Q: What does DFT (PBEsol) give for monoclinic Pd2SiGe in P21, no. 4 (-2% axial strain in the [010] direction) (remark: doubtful: it relaxed to a cell whose proportions differ from the given one's by over 8%)?
A: The near-Fermi-level density of states (DOS, window half-width ≈ 0.2 eV) is 0.306 states/eV per atom, the strain energy is 2.731 meV per atom and the axial stress under uniaxial loading (tensile positive) is -2.982 GPa.

Task: estimate the HSE06@PBE result for tetragonal CdZnC4N4S4 in I-4, no. 82 (+2.4% equibiaxial strain in (001)).
Answer: calculated band gap Eg 4.70 eV

Task: estimate the DFT (PBEsol) result for orthorhombic InGaAlSb3 in Imm2, no. 44 (shear strain of +3% between the [010] and [100] directions) (remark: doubtful: the gap is so narrow that the bands may be crossed or inverted).
Answer: calculated smallest direct gap 0.114 eV

Task: estimate the HSE06@PBE result for a 2D form of MgPbO2 (both in-plane lattice constants changed by +1%) (remark: doubtful).
Answer: electron affinity χ 2.04 eV

Q: What does DFT (PBE) give for trigonal ScGaN2 in P3m1, no. 156?
A: The calculated band gap Eg is 0.95 eV.

Q: What does DFT (PBEsol) give for body-centered cubic molybdenum?
A: The elastic modulus C44 is 107.2 GPa.
As measured, it has a C44 of 110 GPa (bcc).

Q: What does DFT (PBEsol) give for Y2LuScO6 in R3 (R3 order with 100% unlike pairs)?
A: The calculated band gap Eg is 4.39 eV.

Task: estimate the DFT (PBEsol) result for rhombohedral CdZnPbGeO6 in R3, no. 146 (using the CdZnSnGeO6 cell parameters).
Answer: mean nearest-neighbour distance 1.965 Å and mean bond length between the Pb site and its 6 nearest neighbours 2.166 Å

Q: What does DFT (PBEsol) give for cubic MoCoSi in F-43m, no. 216?
A: The elastic modulus C12 is 163.7 GPa, the elastic modulus C44 is 89.63 GPa, the maximum spin magnetic moment on a single atom is 0.318 μ_B, the Poisson's ratio (Voigt–Reuss–Hill average) is 0.323, the speed of sound (longitudinal, polycrystalline) is 6.826 km/s and the S-wave velocity of the polycrystalline material is 3.488 km/s.

Task: estimate the RPBE result for cubic K4SnS4 in P-43m, no. 215 (+1.5% equibiaxial strain in (001)).
Answer: calculated band gap Eg 1.80 eV

Task: estimate the CHGNet 0.3.0 (machine-learned potential) result for cubic NaCsGeCl6 in F-43m, no. 216 (+0.8% equibiaxial strain in (110)).
Answer: strain energy -0.833 meV per atom and half-trace of the in-plane stress tensor (compression negative) 0.097 GPa

Task: estimate the TPSS result for orthorhombic WMo2Si6 in C222, no. 21.
Answer: V/N 13.3 A^3/atom